Formula, Symmetry, Case, Method, Remark, Result
α-quartz SiO2, P3221, "N on O's site next to interstitial Na, charge 0", DFT (r2SCAN), -, Bader effective charge of an individual Si atom at a distance of 3.2 Å from the defect center 3.25 e; Bader effective charge of an individual O atom at a distance of 3.3 Å from the defect center -1.63 e; mean Bader charge on 2 O atoms at 3.4 Å from the defect centre -1.64 e; Bader effective charge of an individual Si atom at a distance of 3.5 Å from the defect center 3.25 e; Bader effective charge of an individual O atom at a distance of 3.8 Å from the defect center -1.64 e
"bare Si(100), with buckled dimers (p(2×2))", -, "surface Si atom (bonded to 3 Si, and to B of the adsorbate; 0.3 Å below the adsorbate-free surface's top heavy atom) beside intact adsorbed BH3, coverage 0.85 per nm²", r2SCAN on r2SCAN+rVV10 geometries, "partly dissociated, with a bond stretched by over 18%", "ground-state q_Bader(Si) 0.50 e; Bader charge on core-ionised Si, counting the hole's positive charge -1.32 e"